Ti4CoPd (P4/mmm) / r2SCAN / heat of formation: -0.4 eV atom⁻¹